First-principles data

At the r2SCAN meta-GGA level, Sr2NiZnGa2 (Ibam) shows a Sr 4d partial density of states at the Fermi level per eV per Sr atom of 0.60, a Ni 3d partial density of states at the Fermi level per eV per Ni atom of 0.81, a Zn 3d partial density of states at the Fermi level per eV per Zn atom of 0.014, a Ga 4s partial density of states at the Fermi level per eV per Ga atom of 0.030 and a Ga 4p partial density of states at the Fermi level per eV per Ga atom of 0.66.
According to r2SCAN meta-GGA, EuFeOSe (P4/nmm) has a Eu 5d partial density of states at the Fermi level per eV per Eu atom of 0.10, a Eu 4f partial density of states at the Fermi level per eV per Eu atom of 1.71, a Fe 3d partial density of states at the Fermi level per eV per Fe atom of 1.34, an O 2p partial density of states at the Fermi level per eV per O atom of 0.14 and a Se 4p partial density of states at the Fermi level per eV per Se atom of 0.14.
At the r2SCAN meta-GGA level, FeB-type CuLa shows a La 5d partial density of states at the Fermi level per eV per La atom of 0.84, a La 4f partial density of states at the Fermi level per eV per La atom of 0.076 and a Cu 3d partial density of states at the Fermi level per eV per Cu atom of 0.061.
According to r2SCAN meta-GGA, Sn3AgRh4La2 (P-4m2, no. 115) has a La 5d partial density of states at the Fermi level per eV per La atom of 0.58, a La 4f partial density of states at the Fermi level per eV per La atom of 0.084, a Rh 4d partial density of states at the Fermi level per eV per Rh atom of 0.45, an Ag 4d partial density of states at the Fermi level per eV per Ag atom of 0.075, a Sn 5s partial density of states at the Fermi level per eV per Sn atom of 0.060 and a Sn 5p partial density of states at the Fermi level per eV per Sn atom of 0.39.